Computed values

At the r²SCAN level, Lu6Se5 [C2/m] (-1.6% biaxial strain in the (001) plane) shows a longest Lu–neighbour distance in the first coordination sphere of 2.884 Å and a strain along the (001) plane normal of 1.772 %.
At the r²SCAN level, Lu2O3 [Cmcm] (-3% biaxial strain in the (010) plane) shows a longest Lu–neighbour distance in the first coordination sphere of 2.608 Å and a strain along the (010) plane normal of 2.162 %.
At the GGA-PBEsol level, fergusonite LuNbO4 [C2/c] (+1.5% biaxial strain in the (001) plane) shows a longest Lu–neighbour distance in the first coordination sphere of 2.378 Å and a strain along the (001) plane normal of -1.454 %.
At the r²SCAN level, monoclinic lutetium scandium aluminum oxide (Lu2ScAlO6) [C2/m, No. 12] (uniaxially strained by -3% along [010]) shows a longest Lu–neighbour distance in the first coordination sphere of 2.265 Å and a mean transverse strain ε_trans of 0.730 %.
According to HSE, monoclinic strontium lutetium bismuth oxide (Sr2LuBiO6) [C2/m, No. 12] ((010) plane strained biaxially by +0.8%) has a longest Lu–neighbour distance in the first coordination sphere of 2.232 Å and a strain along the (010) plane normal of -0.539 %.